Within PBEsol, a neutral vacancy on the Zn sublattice (V(Zn)) (site 1 of 2) in Zn₂AgBa (R3m, no. 160) (32-atom cell, chemical potentials of the pure elements) is found to have an E_f of 0.97 eV.

A neutral N interstitial in Mg3AgIn12 (P4/mmm) (32-atom cell, from the pure elements) was studied in r2SCAN, where its E_f equals 0.56 eV.

Neutral interstitial O (Oᵢ) in AlCuAg₂Se₄ (I4̄, no. 82) (32-atom cell, chemical potentials of the pure elements) was studied in LDA (remark: doubtful: it includes the strain energy of another functional's geometry), where its E_f equals -1.37 eV.

Within PBEsol, the neutral In self-interstitial (Inᵢ) in InHf₄Te₈ (R3̄m, no. 166) (26-atom cell, chemical potentials of the pure elements) is found to have an E_f of 0.37 eV.

Within optB86b-vdW, the neutral Al self-interstitial (Alᵢ) in AlIn₂Te₄ (I4̄2m, no. 121) (28-atom cell, chemical potentials of the pure elements) (remark: doubtful: it includes the strain energy of another functional's geometry) is found to have an E_f of 0.98 eV.

A neutral vacancy on the Pt sublattice (v(Pt)) in Pd₆Pt₂V (Fmmm, no. 69) (27-atom cell, chemical potentials of the pure elements) was studied in PBEsol, where its E_f equals 1.48 eV.

A neutral Sc vacancy in ScRhNi4 (F-43m) (24-atom cell, from the pure elements) was studied in SCAN+rVV10 (remark: doubtful: it includes the strain energy of another functional's geometry), where its E_f equals 5.26 eV.

Within r2SCAN+D3(BJ), a neutral vacancy on the As sublattice (V(As)) (site 2 of 4) in Al₂Ga₅As₄Sb₃ (P1, no. 1) (42-atom cell, chemical potentials of the pure elements) (remark: doubtful: it includes the strain energy of another functional's geometry) is found to have an E_f of 3.56 eV.

A neutral vacancy on the Si sublattice (V(Si)) (site 6 of 7) in ordered Sn₀.₁Ge₀.₂Si₀.₇ (P1, no. 1) (30-atom cell, chemical potentials of the pure elements) was studied in HSE06 (remark: doubtful: it includes the strain energy of another functional's geometry), where its E_f equals 2.67 eV.

Within vdW-DF2, a neutral Al vacancy (next to 3 As and 1 Sb) in In5Al2As4Sb3 (Cm) (28-atom cell, from the pure elements) (remark: doubtful: it includes the strain energy of another functional's geometry) is found to have an E_f of 2.08 eV.

A neutral vacancy on the S sublattice (V(S)) (site 2 of 3) in W₃NbS₃Se₅ (Pm, no. 6) (24-atom cell, chemical potentials of the pure elements) was studied in r2SCAN+SOC (remark: doubtful: it includes the strain energy of another functional's geometry), where its E_f equals 3.56 eV.

A neutral Pt vacancy in Ba2PtGa (R3m) (28-atom cell, from the pure elements) was studied in r2SCAN, where its E_f equals 2.31 eV.

Neutral interstitial O (Oᵢ) in Zn₂MgS₃ (Cmc2₁, no. 36) (48-atom cell, chemical potentials of the pure elements) was studied in r2SCAN, where its E_f equals -0.65 eV.

A neutral Hg vacancy in Cd3HgSe4 (Pm) (32-atom cell, from the pure elements) was studied in PBEsol, where its E_f equals 2.44 eV.

Within HSE06, a neutral Sc vacancy (7-fold site) in CsSc3Cu2Te6 (C2/m) (36-atom cell, from the pure elements) (remark: doubtful: it includes the strain energy of another functional's geometry) is found to have an E_f of 5.70 eV.

A neutral Ta vacancy (site 1 of 5) in Ta5W2VC8 (Cm) (48-atom cell, from the pure elements) was studied in r2SCAN, where its E_f equals 3.66 eV.

Neutral interstitial O (Oᵢ) in Bi₃Pd₁₂Zr (P4/mmm, no. 123) (32-atom cell, chemical potentials of the pure elements) was studied in PBEsol, where its E_f equals -0.83 eV.

Within HSE06, a neutral Nb antisite on the Ga site (Nb(Ga)) in NbGaO₄ (I4₁md, no. 109) (36-atom cell, chemical potentials of the pure elements) is found to have an E_f of -1.51 eV.

Within HSE06, a neutral S antisite on the Ag site (S(Ag)) in AgLaBaS₃ (P2₁/m, no. 11) (24-atom cell, chemical potentials of the pure elements) (remark: doubtful: it includes the strain energy of another functional's geometry) is found to have an E_f of 1.60 eV.

Within r2SCAN, a neutral vacancy on the Cu sublattice (V(Cu)) in Al₂Cu₂Ag (P4/mbm, no. 127) (40-atom cell, chemical potentials of the pure elements) is found to have an E_f of 0.37 eV.

Within BLYP, a neutral Y antisite on the Sc site (Y(Sc)) in CuScY (P4/nmm, no. 129) (24-atom cell, chemical potentials of the pure elements) (remark: doubtful: it includes the strain energy of another functional's geometry) is found to have an E_f of 0.43 eV.

Within MACE-MPA-0 (machine-learned potential), a neutral As antisite on the Al site (As(Al)) (site 2 of 4) in Al₃P₂As (P4̄m2, no. 115) (48-atom cell, chemical potentials of the pure elements) is found to have an E_f of 2.41 eV.

A neutral vacancy on the P sublattice (V(P)) in σ-Ni₂P₂O₇ (44-atom cell, chemical potentials of the pure elements) was studied in PBEsol (remark: not the ground state; doubtful: the cell isn't fully relaxed), where its E_f equals 10.57 eV.

Within SOGGA11, a neutral Li interstitial in SnGe3S2Se2 (Cm) (32-atom cell, from the pure elements) (remark: doubtful: it includes the strain energy of another functional's geometry) is found to have an E_f of -1.18 eV.

Within BEEF-vdW, a neutral Ga vacancy in ScGaN2 (R-3m) (28-atom cell, from the pure elements) is found to have an E_f of 4.96 eV.

A neutral Y-on-Zr antisite in YZrMo4 (F-43m) (24-atom cell, from the pure elements) was studied in rMS-RPBEl, where its E_f equals 0.85 eV.

A neutral Ba vacancy in Ba3Bi4O12 (Im-3) (38-atom cell, from the pure elements) was studied in r2SCAN (remark: doubtful), where its E_f equals 8.45 eV.

Within optPBE-vdW, a neutral Sr antisite on the Ca site (Sr(Ca)) (next to 4 Ba and 8 Ca) in Ca₅Sr₄Ba₄ (P1̄, no. 2) (26-atom cell, chemical potentials of the pure elements) (remark: doubtful: it includes the strain energy of another functional's geometry) is found to have an E_f of -0.06 eV.

A neutral Si antisite on the Ge site (Si(Ge)) (site 6 of 7) in ordered Ge₀.₈₇₅Si₀.₁₂₅ (Pm, no. 6) (32-atom cell, Si-rich growth conditions) was studied in LDA (remark: doubtful: it includes the strain energy of another functional's geometry), where its E_f equals 0.05 eV.

Within r2SCAN+D3(BJ)+SOC, a neutral vacancy on the Br sublattice (V(Br)) in SnCs₂Br₄I₂ (I4/mmm, no. 139) (36-atom cell, chemical potentials of the pure elements) (remark: doubtful: it includes the strain energy of another functional's geometry) is found to have an E_f of 1.90 eV.

A neutral vacancy on the Ba sublattice (V(Ba)) in ZnBaOS (Pca2₁, no. 29) (32-atom cell, chemical potentials of the pure elements) was studied in HSE06 (remark: doubtful: it includes the strain energy of another functional's geometry), where its E_f equals 7.74 eV.

A neutral vacancy on the Pt sublattice (V(Pt)) in Zn₉Pt₂Sc₃ (C2/m, no. 12) (28-atom cell, chemical potentials of the pure elements) was studied in BEEF-vdW (remark: doubtful: it includes the strain energy of another functional's geometry), where its E_f equals 2.37 eV.